Crystal	Symmetry	Case	Functional	Result
aluminium oxide (Al2O3)	-	oxygen recoil atom, corundum lattice, primary knock-on atom with 4 bonds to Al, 190-atom simulation cell at 0 K, initial velocity along [-0.2 -0.8 1 -0.17], 61° off the direction of a bond partner, impact parameter 0.9 Å for the Al atom 3.1 Å ahead, one run at a recoil energy of 24.8 eV	r2SCAN molecular dynamics	time of the highest potential energy 47.2 fs; distance of the struck atom from its site (at the highest potential energy) 2.57 Å; closest Al-Al approach in the cell 2.37 Å; closest Al-O approach in the cell 1.47 Å; closest O-O approach in the cell 1.34 Å
elemental silicon (Si)	No. 227	silicon recoil atom, struck atom bonded to 4 Si, 14.3 eV transferred, single event, 144 atoms per cell, 0 K, initial momentum along [0.77 -1 0.16], 43° off the direction to a bonded atom, Si lying 3.8 Å downrange at a lateral offset of 0.7 Å	r2SCAN molecular dynamics	time of the highest potential energy 89.3 fs; distance of the struck atom from its site (at the highest potential energy) 3.90 Å; closest Si-Si approach in the cell 1.87 Å
carborundum (SiC)	No. 216	carbon recoil atom, PKA bonded to 4 Si, 184-atom supercell, T = 0 K, recoil about 3° off [111] and 68° from the direction to a bonded neighbor, impact parameter 1.6 Å with the Si atom 3.2 Å ahead, single trajectory at a PKA energy of 20.6 eV	r2SCAN molecular dynamics	time of the highest potential energy 53.8 fs; distance of the struck atom from its site (at the highest potential energy) 4.07 Å; closest C-C approach in the cell 1.25 Å; closest C-Si approach in the cell 1.60 Å; closest Si-Si approach in the cell 2.21 Å
silicon(IV) oxide (SiO2)	-	oxygen recoil atom, α-quartz prototype, PKA CN = 2 (Si), N = 180 atoms, T = 0 K, v0 along [-0.78 1 -0.22 -0.16], 89° to a PKA→neighbor bond, impact parameter b = 0.8 Å for O 3.5 Å downrange, E_PKA = 13.1 eV, single run	r2SCAN molecular dynamics	time of the highest potential energy 64.8 fs; distance of the struck atom from its site (at the highest potential energy) 2.68 Å; closest O-O approach in the cell 1.39 Å; closest O-Si approach in the cell 1.53 Å; closest Si-Si approach in the cell 2.34 Å
hafnium dioxide (HfO2)	-	oxygen recoil atom, monoclinic baddeleyite structure, axes a < b < c, β = 99°, bonded to 4 Hf, 192-atom cell at 0 K, kicked along [1 0.07 0.37], 61° from pointing at a bonded neighbour, on a line that passes 0.9 Å from the O atom 2.8 Å ahead, one trajectory after a recoil of 27.1 eV	r2SCAN molecular dynamics	time of the highest potential energy 19.2 fs; distance of the struck atom from its site (at the highest potential energy) 2.62 Å; closest Hf-Hf approach in the cell 2.91 Å; closest Hf-O approach in the cell 1.48 Å; closest O-O approach in the cell 1.22 Å
trisilicon tetranitride (Si3N4)	-	nitrogen recoil atom, β-Si3N4 type, PKA site: off 3-fold axes, CN = 3 (Si), cell: 182 atoms, 0 K, recoil angle to a neighbor→PKA bond vector ≈ 3°, to a PKA→neighbor bond vector = 54°, to c = 93°, impact parameter b = 0.2 Å for N at 4.2 Å along the recoil direction, E_PKA = 20.6 eV, one trajectory	r2SCAN molecular dynamics	time of the highest potential energy 43.1 fs; distance of the struck atom from its site (at the highest potential energy) 3.40 Å; closest N-N approach in the cell 1.40 Å; closest N-Si approach in the cell 1.45 Å; closest Si-Si approach in the cell 2.64 Å
aluminium nitride (AlN)	No. 186	aluminum recoil atom, wurtzite structure, bonded to 4 N, 192-atom cell at 0 K, kicked along [0.78 0.11 -0.89 -1], 52° from pointing at a bonded neighbour, on a line that passes 1.0 Å from the Al atom 4.2 Å ahead, one trajectory after a recoil of 42.8 eV	r2SCAN molecular dynamics	time of the highest potential energy 48.4 fs; distance of the struck atom from its site (at the highest potential energy) 3.81 Å; closest Al-Al approach in the cell 1.59 Å; closest Al-N approach in the cell 1.42 Å; closest N-N approach in the cell 2.22 Å
magnesium monoxide (MgO)	No. 225	oxygen recoil atom, PKA bonded to 6 Mg, 184-atom supercell, T = 0 K, recoil about 3° off [100] and 3° from the direction to a bonded neighbor, impact parameter 0.1 Å with the Mg atom 2.1 Å ahead, single trajectory at a PKA energy of 106 eV	r2SCAN molecular dynamics	time of the highest potential energy 4.6 fs; distance of the struck atom from its site (at the highest potential energy) 1.41 Å; closest Mg-Mg approach in the cell 1.66 Å; closest Mg-O approach in the cell 0.82 Å; closest O-O approach in the cell 1.72 Å
carbon (C)	No. 227	carbon recoil atom, struck atom bonded to 4 C, 46.9 eV transferred, single event, 184 atoms per cell, 0 K, initial momentum along [0.69 1 -0.38], 54° off the direction to a bonded atom, C lying 4.3 Å downrange at a lateral offset of 0.8 Å	r2SCAN molecular dynamics	time of the highest potential energy 24.5 fs; distance of the struck atom from its site (at the highest potential energy) 3.42 Å; closest C-C approach in the cell 1.08 Å
Ge	Fd-3m	recoiling Ge atom, bonded to 4 Ge, 144-atom cell at 0 K, kicked along [-1 -0.32 -0.49], 54° from pointing at a bonded neighbour, on a line that passes 0.6 Å from the Ge atom 4.7 Å ahead, one trajectory after a recoil of 14.3 eV	r2SCAN molecular dynamics	time of the highest potential energy 148.5 fs; distance of the struck atom from its site (at the highest potential energy) 3.93 Å; closest Ge-Ge approach in the cell 2.06 Å
gallium monoarsenide (GaAs)	No. 216	arsenic recoil atom, struck atom bonded to 4 Ga, 15.7 eV transferred, single event, 144 atoms per cell, 0 K, initial momentum along [0.17 -1 0.01], 48° off the direction to a bonded atom, Ga lying 4.4 Å downrange at a lateral offset of 1.6 Å	r2SCAN molecular dynamics	time of the highest potential energy 193.5 fs; distance of the struck atom from its site (at the highest potential energy) 4.67 Å; closest As-As approach in the cell 2.18 Å; closest As-Ga approach in the cell 1.98 Å; closest Ga-Ga approach in the cell 2.25 Å